DFT results

formula & symmetry & system & functional & remark & result \\
\hline
Hf in place of Zr at the 180° domain wall on (100) in polar orthorhombic (Pca21) Hf0.5Zr0.5O2 & - & with the tetragonal pattern kept and the polar layers in register, cations ordered in planes that alternate along c, charge 0, defect at (0.5, 0, 0.5) of the non-polar parent's cell, one defect per 51 Å² of wall & HSE06 on r²SCAN+rVV10 geometries & not checked against measurements; the fixed cell favours places midway through a step & binding energy to the wall (positive if they attract) 0.001 eV \\
pristine RuAl(110) & - & C atom (bonded to 3 H and C, and to Ru of the surface) of intact adsorbed acetylacetone (enol), surface coverage 1.00 nm⁻² & r²SCAN on r²SCAN+rVV10 geometries & - & Bader charge of C (ground state) -0.04 e; Bader charge of C (with the core hole, counting its charge) -1.11 e; adsorbate's gain of Bader electrons with the core hole (which overstates the charge transfer) 0.64 \\
isolated neutral N–Y diatomic system & - & unrestricted formalism, lowest electronic state obtained & scalar-relativistic r²SCAN & - & expectation value of S² (0.45 Å apart) 2.01; expectation value of S² (0.5 Å apart) 2.00; expectation value of S² (0.6 Å apart) 2.00; expectation value of S² (0.7 Å apart) 2.00; expectation value of S² (0.8 Å apart) 2.00; expectation value of S² (0.9 Å apart) 0.00 \\
CHCHCHCHCH on Cu(111) & - & - & rev-vdW-DF2 & - & net Bader charge on the adsorbate -0.92 e; work function change on adsorption (one adsorbate per 0.9 nm²) -0.69 eV; highest harmonic wavenumber of the adsorbate 2987 cm-1 \\
polar orthorhombic (Pca21) ZrO2 with Sr on 3.12% of the cation sites and compensating vacancies on 1.56% of the O sites & - & clamped to the polar phase's (001) plane at +1% biaxial strain, in its own lowest orientation, one quasi-random Zr31SrO63 cell & GGA-PBEsol & not checked against measurements & shortest edge of the pseudocubic cell 5.032 Å; middle edge of the pseudocubic cell 5.106 Å; longest edge of the pseudocubic cell 5.319 Å \\
near-interfacial V_O defect with one H atom added, a-HfO2 on a-InGa3Zn2O8 & - & 0.7 Å into the a-InGa3Zn2O8 from interface 2 & HISS & one site in one model; a lower structure may be missing; not checked against measurements & binding energy (positive if bound) relative to a free H atom (Fermi level at the CBM of amorphous InGa3Zn2O8) 2.54 eV \\
nonpolar layered hexagonal AlN with its layers held flat and magnesium substituting for 8.33% of the cations and oxygen for 8.33% of the anions & - & σ = 0, single SQS configuration, Al44Mg4N44O4 & r²SCAN+rVV10 & - & mean Bader charge of Al 2.53 e; mean Bader charge of Mg 1.72 e; mean Bader charge of N -2.52 e; mean Bader charge of O -1.79 e \\
dissociative electron attachment to gas-phase ZrOCl2 yielding ZrCl2⁻ + O & - & - & CCSD(T)//ωB97X-D3(BJ) & not checked against measurements & thermochemical threshold energy at 0 K 6.13 eV \\
atomic H adsorbed on Ru(0001) precovered with 10.1 O per nm² & - & 1.59 nm² cell & optB88-vdW//rev-vdW-DF2 & the same calculation in rev-vdW-DF2 missed its lab check on clean surfaces & formation energy (against H2(g)) -0.24 eV \\
low-density a-InGaZnO4 (ρ = 5.24 g/cm³) & - & O atom (bonded to 1 In, 1 Ga and 1 Zn at 1.83 to 2.07 Å), quenched, defect-free, sample ID 5 & HSE06 on r²SCAN geometries & such values missed their lab check; a learned potential made the glass & quadrupole coupling C_Q of ¹⁷O 5.23 MHz \\
one fluorine atom incorporated substitutionally on the silicon sublattice of TiSi2 (C54 phase) 2.8 Å below the Si/Ti-terminated (131) surface & - & axes chosen so that a < b < c & BEEF-vdW on rescaled rev-vdW-DF2 geometries & the same calculation in rev-vdW-DF2 missed its lab check on pure metals & substitution energy (F taken from gaseous HF minus ½ H2, Si returned to solid Si) 1.96 eV; segregation energy (from the like site 4.6 Å deep, negative if this site is favored) -0.10 eV \\
an extra Cl atom in amorphous Ta4N5 & - & in one cell, at the most stable site, with nearby atoms Ta 2.38, Ta 2.45, Ta 2.48, N 2.68 Å away & r²SCAN & a most stable site has a host atom moved to another place, and a lower one may have been missed; a learned potential made the glass & vibrational frequency of Cl in the fixed host (lowest of three modes) 216 cm⁻¹; vibrational frequency of Cl in the fixed host (middle of three modes) 318 cm⁻¹; vibrational frequency of Cl in the fixed host (highest of three modes) 404 cm⁻¹ \\
Re on Hf's site beside a vacancy of S in free-standing monolayer 1T-HfS2 & - & - & dielectric-dependent range-separated hybrid r²SCAN & such values missed their lab check & transition level above valence band (0/-1) 2.28 eV; transition level below conduction band (0/-1) 0.77 eV; transition level relative to the vacuum level (0/-1) -5.21 eV \\
second transition state in the aqueous cleavage of the Si-O bond of Si(OH)2-O in the ring Si(OH)2O(SiH2O) (a cluster model of strained SiO2) by OH⁻ & - & 3 further explicit waters, etchant at 1 mol/L, associative path; at this point: H transfer & B3LYP-D4/C-PCM & - & Si-O distance (bond to the leaving group) 1.726 Å; magnitude of the imaginary frequency 752 cm-1 \\
the reaction cyclo[CH2CH2CHCHCH]* → CpH* + H* on N/Ti-terminated TiN(100) & - & - & harmonic transition-state theory on RPBE//rev-vdW-DF2 & - & log10 of the forward rate constant in s⁻¹ (200 °C) 4.1; log10 of the forward rate constant in s⁻¹ (300 °C) 5.7; log10 of the forward rate constant in s⁻¹ (400 °C) 6.9; log10 of the backward rate constant in s⁻¹ (300 °C, per site at unit coverages) 10.2 \\
a-HfO2 (6.7 OH/nm²) & - & reaction O-H* + Si(nPr)(OMe)3 → O-Si(nPr)(OMe)2* + MeOH (Si(nPr)(OMe)3 = trimethoxy(propyl)silane), 1.19 nm² surface unit cell, gas-phase pressure of 10 Pa & transition-state theory on rev-vdW-DF2//r²SCAN+rVV10 & this method missed its lab check on sticking probabilities; one patch of a glass that a learned potential made; other bonds change too & log10 of the net rate per site in s⁻¹, ignoring competing reactions (150 °C) 1.6; log10 of the net rate per site in s⁻¹, ignoring competing reactions (250 °C) 0.2; log10 of the net rate per site in s⁻¹, ignoring competing reactions (350 °C) -0.8; log10 of the net rate per site in s⁻¹, ignoring competing reactions (450 °C) -1.4 \\
metathesis reaction VOCl3 + BH3 → VH(O)Cl2 + BH2Cl in the gas phase & - & - & CCSD(T)//ωB97X-D3(BJ) & not checked against measurements; its basis overbinds saddles with such heavy atoms, so the barrier is probably too low & transition-state enthalpy at 298 K (relative to the separated reactants, singlet path, step 2 of 2) -16.4 kJ/mol \\
dissociative ionization of gaseous Mo(CO)3(NH3) to Mo(CO)2(NH3)⁺ + CO + 2e⁻ by electron impact & - & - & B2GP-PLYP-D3(BJ)//ωB97X-D3(BJ) & not checked against measurements; a ground state's spin is unsure & thermochemical threshold energy at 0 K 9.33 eV \\
single-atom C adsorbate on the mixed Al+Ni termination of NiAl(110) & - & - & r²SCAN+rVV10//rev-vdW-DF2 & the same calculation in rev-vdW-DF2 missed its lab check & formation energy (against CH4(g) and H2(g)) 2.08 eV \\
amorphous In-Ga oxide (In:Ga = 3:1) & - & nearest metal to an H on metal at an O vacancy holding one H (charge +1) & LAK ΔSCF on r²SCAN geometries & not checked against measurements; a learned potential made the glass & scatter (1σ) of the core-level Ga 2p binding-energy shift (over 7 sites where that is Ga) 0.21 eV \\
Si dangling bond back-bonded to three Si atoms near the interface of a Si(001)/SiO2/HfO2 stack & - & 0.6 Å into the Si from interface 4, the lower (001) face of Si against SiO2, total charge 0, reaction: Si• + NH3 → Si-NH2 + H & HISS & one path at one site in one model; the bonds that change differ from those named; the released atom ends up bonded, not free; not checked against measurements & energy of the initial state relative to the neutral dangling bond alone and NH3 in the gas 0.09 eV; energy of the transition state relative to the neutral dangling bond alone and NH3 in the gas 1.66 eV \\
Si_Ti substitutional defect in the TiN(001)/m-HfO2(010)/TiN(001) heterostructure with 3.7 O/nm² in excess & - & at interface 1, in the electrode monolayer next to the oxide, with 5 N–defect and 1 O–defect bonds, 9.4×10¹³ cm⁻² & GGA-PBEsol & one site in one model; only its sign was checked against measurements & shift of the electron barrier (positive if the effective work function rises) -0.07 eV \\
the gas-phase reaction CH2CHC(O)CHCHCCH → CHCCHCHCO + CH2CH & - & - & ωB97M(2)//PBE0-D3(BJ) & not checked against measurements & reaction enthalpy at 298 K 371.6 kJ/mol \\
Sc2RuIn & P4/mmm & averaged over orientations, single crystal with fully diffuse surfaces & RPBE + a Boltzmann size-effect model & not checked against measurements; its bulk resistivity comes from a calculation that missed its lab check & thin-film resistivity at 295 K (5 nm thick) 37.8 μΩ cm; thin-film resistivity at 295 K (10 nm thick) 26.8 μΩ cm; thin-film resistivity at 295 K (20 nm thick) 21.0 μΩ cm; thin-film resistivity at 295 K (50 nm thick) 17.7 μΩ cm \\